Formula; System; Method; Remark; Result
gas-phase dissociation AlMe2(OH2)⁺ → AlMe(OH2) + CH3⁺; -; ωB97M-V//ωB97X-D3(BJ); not checked against measurements; ΔE of dissociation at 0 K 6.92 eV
amorphous phosphosilicate with a 1:8 phosphorus-to-silicon atom ratio (represented by Si32P4O74); reaction Si-O + H2 → Si-H + H-O of one molecule with one Si-O bond, attack on the Si of an SiO4 unit at one 1.63 Å bond chosen for a low saddle point, leaving O shared by 2 Si with a bridging angle of 132°; r2SCAN on r2SCAN+rVV10 geometries; "barely checked against measurements; the glass is a bond-switching model; probably about 0.2 eV too low, to judge by coupled cluster on molecules"; "barrier height ΔE‡ relative to the infinitely separated molecule and glass 2.20 eV; barrier height from the molecule's lowest-energy configuration adjacent to the bond 2.25 eV"
(2×1) oxygen-covered Mo(110) surface (½ ML in threefold sites); inhibitor layer of butanethiol (bound by BuSH → C4H9S* + ½ H2), 1.82 nm² supercell, coverage of 0.6 molecules/nm²; r2SCAN+rVV10; -; "fractional coverage based on van der Waals radii 0.17; diameter of the widest gap between adsorbed molecules 11.2 Å; mean molecular height above the surface, measured to the topmost atom 3.7 Å"
bare Co(0001); pentakis(dimethylamido)tantalum adsorbed, 0.84 nm² cell, gas at 10 Pa; transition-state theory on optB88-vdW//r2SCAN+rVV10; "not checked against measurements; crowded by its periodic images"; common logarithm of the fraction of sites occupied by the intact molecule at equilibrium at 250 °C, disregarding reactions -0.6